Calculated properties

Compound  Space group  Functional  Result
CaCu$_2$In$_5$  Immm  r2SCAN  field gradient Vzz (Ca) 1.08 ×10²¹ V/m²; field gradient's asymmetry (Ca) 0.29; quadrupole coupling size (Ca) 1.07 MHz; highest NQR line (Ca) 0.227 MHz; field gradient Vzz (Cu) 1.23 ×10²¹ V/m²; field gradient's asymmetry (Cu) 0.47
LaInGe  Cmcm  r2SCAN  field gradient Vzz (La) -1.60 ×10²¹ V/m²; field gradient's asymmetry (La) 0.88; quadrupole coupling size (La) 7.97 MHz; highest NQR line (La) 1.57 MHz; field gradient Vzz (In) -11.9 ×10²¹ V/m²; field gradient's asymmetry (In) 0.33
La$_2$CoGaC  P4/mmm  r2SCAN  field gradient Vzz (C) -2.95 ×10²¹ V/m²; field gradient's asymmetry (C) 0.00
CoBiAs  P2$_1$/c  r2SCAN  field gradient Vzz (Co) -2.71 ×10²¹ V/m²; field gradient's asymmetry (Co) 0.50; quadrupole coupling size (Co) 27.5 MHz; highest NQR line (Co) 5.74 MHz; field gradient Vzz (Bi) -26.6 ×10²¹ V/m²; field gradient's asymmetry (Bi) 0.63
LaRuIn$_4$  Cmcm  r2SCAN  field gradient Vzz (La) 9.21 ×10²¹ V/m²; field gradient's asymmetry (La) 0.28; quadrupole coupling size (La) 45.9 MHz; highest NQR line (La) 9.75 MHz; field gradient Vzz (Ru) -3.39 ×10²¹ V/m²; field gradient's asymmetry (Ru) 0.82
BaYBSe4  P21/m  r²SCAN+rVV10  field gradient Vzz (Ba) 6.44 ×10²¹ V/m²; field gradient's asymmetry (Ba) 0.09; quadrupole coupling size (Ba) 36.7 MHz; highest NQR line (Ba) 18.4 MHz; field gradient Vzz (Y) -5.60 ×10²¹ V/m²; field gradient's asymmetry (Y) 0.99
Rb2CdP2O7  P21/c  r2SCAN  field gradient Vzz (Cd) 5.02 ×10²¹ V/m²; field gradient's asymmetry (Cd) 0.18
Mn$_2$Pd$_5$Ga  Pbam  r2SCAN  field gradient Vzz (Mn) -0.85 ×10²¹ V/m²; field gradient's asymmetry (Mn) 0.86; quadrupole coupling size (Mn) 6.75 MHz; highest NQR line (Mn) 1.82 MHz; field gradient Vzz (Ga) 4.10 ×10²¹ V/m²; field gradient's asymmetry (Ga) 0.22
C2H4K2N8O2  P21/c  r²SCAN+rVV10  field gradient Vzz (K) -0.88 ×10²¹ V/m²; field gradient's asymmetry (K) 0.45; quadrupole coupling size (K) 1.29 MHz; highest NQR line (K) 0.665 MHz; field gradient Vzz (C) 1.19 ×10²¹ V/m²; field gradient's asymmetry (C) 0.90
FeSi-type RhSn  -  r2SCAN  field gradient Vzz (Rh) 1.81 ×10²¹ V/m²; field gradient's asymmetry (Rh) 0.00; field gradient Vzz (Sn) -9.09 ×10²¹ V/m²; field gradient's asymmetry (Sn) 0.00
rubidium manganese tribromide (RbMnBr$_3$)  P6$_3$/mmc  r²SCAN+U+rVV10  field gradient Vzz (Rb) 1.37 ×10²¹ V/m²; field gradient's asymmetry (Rb) 0.00; quadrupole coupling size (Rb) 4.41 MHz; highest NQR line (Rb) 2.20 MHz; field gradient Vzz (Mn) -0.28 ×10²¹ V/m²; field gradient's asymmetry (Mn) 0.03
NiCo3Te8  R-3m  r²SCAN+rVV10  field gradient Vzz (Ni) 1.25 ×10²¹ V/m²; field gradient's asymmetry (Ni) 0.00; quadrupole coupling size (Ni) 4.89 MHz; highest NQR line (Ni) 2.44 MHz; field gradient Vzz (Co) 1.67 ×10²¹ V/m²; field gradient's asymmetry (Co) 0.14
Fe$_2$CoNiN  P4/mmm  r2SCAN  field gradient Vzz (Fe) -5.09 ×10²¹ V/m²; field gradient's asymmetry (Fe) 0.53; field gradient Vzz (Co) 0.67 ×10²¹ V/m²; field gradient's asymmetry (Co) 0.00; quadrupole coupling size (Co) 6.81 MHz; highest NQR line (Co) 1.46 MHz
Cs$_2$SrV$_4$O$_{12}$  P4/mmm  r2SCAN  field gradient Vzz (Cs) -4.30 ×10²¹ V/m²; field gradient's asymmetry (Cs) 0.70; quadrupole coupling size (Cs) 0.356 MHz; highest NQR line (Cs) 0.072 MHz; field gradient Vzz (Sr) -0.57 ×10²¹ V/m²; field gradient's asymmetry (Sr) 0.00
Co$_3$Ni  Pmmn  r2SCAN  field gradient Vzz (Ni) -0.35 ×10²¹ V/m²; field gradient's asymmetry (Ni) 0.84; quadrupole coupling size (Ni) 1.39 MHz; highest NQR line (Ni) 0.773 MHz
Ca3PdPt  P21/c  r2SCAN  field gradient Vzz (Pd) -6.26 ×10²¹ V/m²; field gradient's asymmetry (Pd) 0.34; quadrupole coupling size (Pd) 99.9 MHz; highest NQR line (Pd) 29.3 MHz